Calculated properties

Compound & Space group & Functional & Density [g/cm³] & Energy above competing phases [meV/atom] & Cohesive energy [eV/atom] \\
\hline
Ge$_{2}$S$_{6}$Te & No. 14 & r2SCAN+rVV10 & 3.36 & 20 & 3.48 \\